formula	symmetry	case	method	remark	result
MgLa3Y2	P4/mmm	-	mBEEF	-	calculated energy band gap 0.00 eV
Sm3YO4Br4	I4mm	-	HSE06	doubtful: it relaxed to a cell whose proportions differ from the given one's by over 8%	volume 22.9 Å3/atom
SrN3Br	P2_1/m	-	BEEF-vdW	doubtful	hole effective mass (harmonic mean over directions) 1.314 m_e
GdSnC	P4/nmm	on the lattice of GdSnO	MS-PBEl	doubtful	spin polarization around the Fermi energy 11.21 %
manganese aluminum germanide (MnAlGe)	Pnma	-	SCAN	-	calculated minimum direct band gap 0.993 eV
LaAgMo2O8	I-4	+1.5% biaxial strain in the (001) plane	HSE06	-	calculated energy band gap 4.06 eV
Rb2LiYF6	Fm-3m	-	N12	without LO-TO splitting	highest phonon wavenumber at q = 0 (without LO–TO splitting) 485 cm⁻¹
CdPb3Se3Te	R3m	-	LDA	-	volume 29.6 Å3/atom
GeCl3	R-3	-	PET-OMAD-S+D3(BJ) (machine-learned potential)	without LO-TO splitting	highest phonon wavenumber at q = 0 (without LO–TO splitting) 421 cm⁻¹
La2PdCuGe2	P-6m2	+0.8% uniaxial strain along [1-100]	HSE06	-	volume 22.8 Å3/atom
K3Ag3AsP	R3m	-	PET-MAD-S 1.6 (machine-learned potential)	-	ΔEf -0.43 eV atom⁻¹
Ga2AlN2As	Imm2	-	SevenNet-0 (machine-learned potential)	-	Debye temperature ΘD from the average sound velocity 350.3 K